DFT results

gadolinium hafnium oxide Gd2Hf2O7 [C2/m] by HSE06 hybrid DFT -> calculated least direct gap 5.92 eV, calculated band gap with spin-orbit coupling 5.71 eV
sodium silver fluoride Na3Ag5F8 [R-3m] by HSE06 hybrid DFT -> calculated least direct gap 1.88 eV, calculated band gap with spin-orbit coupling 1.84 eV
RnF4 [P2_1/c] by HSE06 hybrid DFT -> calculated least direct gap 4.51 eV, calculated band gap with spin-orbit coupling 4.41 eV, calculated least direct gap with spin-orbit coupling 4.65 eV
gold gallium iodide AuGaI4 [I-4] by HSE06 hybrid DFT -> calculated least direct gap 2.86 eV, calculated band gap with spin-orbit coupling 2.54 eV, calculated least direct gap with spin-orbit coupling 2.54 eV
francium lithium thallium fluoride Fr2LiTlF6 [Fm-3m] by HSE06 hybrid DFT -> calculated least direct gap 5.16 eV, calculated band gap with spin-orbit coupling 4.50 eV, calculated least direct gap with spin-orbit coupling 4.50 eV
silver niobium telluride Ag3NbTe4 [P-43m] by HSE06 hybrid DFT -> calculated least direct gap 2.02 eV, calculated band gap with spin-orbit coupling 1.52 eV, calculated least direct gap with spin-orbit coupling 2.00 eV
calcium magnesium chloride Ca2MgCl6 [C2/m] by HSE06 hybrid DFT -> calculated least direct gap 6.53 eV, calculated band gap with spin-orbit coupling 6.52 eV
PaON [F-43m] by HSE06 hybrid DFT -> calculated least direct gap 3.65 eV, calculated band gap with spin-orbit coupling 3.27 eV, calculated least direct gap with spin-orbit coupling 3.42 eV
V2O3F3 [Cm] by HSE06 hybrid DFT -> calculated least direct gap 2.95 eV
C8H8Br2CoN2S2 [C2/c] by HSE06 hybrid DFT -> calculated least direct gap 2.97 eV
bismuth chloride BiCl [C2/m] by r²SCAN+rVV10 -> calculated least direct gap 0.81 eV, calculated band gap with spin-orbit coupling 0.06 eV
barium tin fluoride BaSnF6 [R-3] by HSE06 hybrid DFT -> calculated least direct gap 7.85 eV, calculated band gap with spin-orbit coupling 7.85 eV, calculated least direct gap with spin-orbit coupling 7.85 eV
indium titanium fluoride InTiF5 [Immm] by GW (G0W0@r²SCAN) -> calculated least direct gap 4.87 eV, quasiparticle weight at valence top 0.79, quasiparticle weight at conduction bottom 0.70, calculated band gap with spin-orbit coupling 4.37 eV, calculated least direct gap with spin-orbit coupling 4.87 eV
SrSc2Se4 [P2/m] by HSE06 hybrid DFT -> calculated least direct gap 1.60 eV, calculated band gap with spin-orbit coupling 1.51 eV
NH4Be(NH3)F3·NH3 [P212121] by HSE06 hybrid DFT -> calculated least direct gap 6.96 eV, calculated band gap with spin-orbit coupling 6.96 eV
C9H7IN2O [P-1] by HSE06 hybrid DFT -> calculated least direct gap 3.81 eV, calculated band gap with spin-orbit coupling 3.72 eV, calculated least direct gap with spin-orbit coupling 3.78 eV